DFT results

Crystal & Symmetry & System & Method & Remark & Result \\
\hline
TiFePdSi2 & I-4m2 & - & PBE & - & density of states within about 0.2 eV of the Fermi energy 0.670 states/eV per atom \\
Ca2In3As3 & P4mm & -0.5% uniaxial strain along [110] & r2SCAN & - & density of states within about 0.2 eV of the Fermi energy 0.258 states/eV per atom \\
layered lithium nickel dioxide & R-3m & +3.6% biaxial strain in the (0001) plane & WC & - & density of states within about 0.2 eV of the Fermi energy 0.568 states/eV per atom; avg. Fermi velocity v_F 1.537 10⁵ m/s; degree of spin polarisation around E_F 99.92 %; largest on-site spin moment 0.768 μ_B \\
In2Se & I4/mmm & - & r2SCAN & doubtful: it relaxed to a cell whose proportions differ from the given one's by over 8% & density of states within about 0.2 eV of the Fermi energy 0.276 states/eV per atom; avg. Fermi velocity v_F 5.143 10⁵ m/s \\